Task: estimate the HSE06 hybrid DFT result for C on N's site next to a vacancy of N in BN (F-43m) (charge +1, spin 1/2, about Cs symmetry, nucleus: B with 4 N at 1.55 to 1.60 Å, 2.41 Å from the atom with the most spin, mean of 2 alike).
Answer: nuclear quadrupole coupling constant of ¹¹B 0.63 MHz, asymmetry of the EFG tensor 0.23, integrated spin magnetization in the atom's Voronoi volume 0.007 electrons, s-orbital spin population in the atom's PAW sphere 0.001 electrons and p-orbital spin population in the atom's PAW sphere 0.004 electrons